With HSE, we obtain for a (010)-oriented surface of YSc2Hf3N6 (C2/m, no. 12) (4.8 Å film) (remark: doubtful: it includes the strain energy of another functional's geometry) a surface formation energy of 3.32 J m⁻².
With r²SCAN, we obtain for the Cu_i^{×} defect in MgHg3Se2Te2 (Pmm2, no. 25) (32-atom cell, from the pure elements) a formation enthalpy of 1.34 eV.
With GFN1-xTB (tight binding), we obtain for Ga4Al2As3P3 (C2) a vL (polycrystal) of 5.086 km/s, a vt (polycrystal) of 2.882 km/s and a Debye temperature ΘD from the average sound velocity of 337.9 K.
Calculations on a (100)-oriented surface of AuCu2Zn (I4/mmm, no. 139) (5.6 Å film) with HSE (remark: doubtful: it includes the strain energy of another functional's geometry) yield a surface formation energy of 1.22 J m⁻².
Calculations on the Sc_Hf defect in Hf2Zr3TiN6 (C2/m, no. 12) (1 in 6) with r2SCAN+rVV10 yield a mean density of states in a window of roughly ±0.4 eV centred on EF of 0.355 states/eV per atom.
Calculations on a (10-11)-oriented surface of Co3Sn4 (R-3m, no. 166) (10.3 Å film) with r²SCAN yield a work function Φ of 4.40 eV.
With GGA-PBEsol, we obtain for a (100)-oriented surface of Ni5In (Cmmm, no. 65) (5.5 Å film) a surface formation energy of 2.13 J m⁻².
With GGA-PBEsol, we obtain for HfZrNb2N4 (P3m1, no. 156) a bulk elastic modulus of 302 GPa.
With r²SCAN, we obtain for the Zn_Co defect (next to 8 Co and 4 Cr) in CrCo3 (P4/mmm, no. 123) (1 in 24) (remark: doubtful) an a of 2.512 Å, a unit-cell edge length c of 7.232 Å, an average distance from the dopant site to its 12 nearest neighbors of 2.579 Å and a ΔV/V (per-atom volumes) of 4.422 %.
Calculations on a (110)-oriented surface of SrSiAs2 (I-42d, no. 122) (12.6 Å film) with r²SCAN yield a surface formation energy of 0.56 J m⁻².
Calculations on V2Sn3S10 (C2/m, no. 12) with r2SCAN+D3(BJ) yield a formation energy of -0.75 eV/atom.
Calculations on the Ti_Sc defect (next to 1 Pd, 4 Rh and 3 Zn) in Sc4Rh2PdZn (R-3m, no. 166) (1 in 16) with GGA-PBEsol yield a substitution energy E_sub of 0.59 eV.
With GW (G₀W₀@r2SCAN), we obtain for ZnSiO3 (zinc metasilicate) (R3m, no. 160) a computed maximum bandgap in the neighbourhood of the Fermi energy of 4.439 eV and a computed occupied-unoccupied gap of 4.439 eV.
Calculations on Cd4Zn2S5Te (Cm, no. 8) with vdW-DF2 yield a computed occupied-unoccupied gap of 0.121 eV.
Calculations on the V_Al^{×} defect (site 1 of 6) in WAl3 (C2/m, no. 12) (32-atom cell) with r2SCAN+D3(BJ)-ATM+SOC yield a mean density of states in a window of roughly ±0.4 eV centred on EF of 0.323 states/eV per atom.
Calculations on the Ta_Hf defect in HfNiAuAl (P-3m1, no. 164) (1 in 8) with optB88-vdW yield a mean density of states in a window of roughly ±0.4 eV centred on EF of 0.460 states/eV per atom.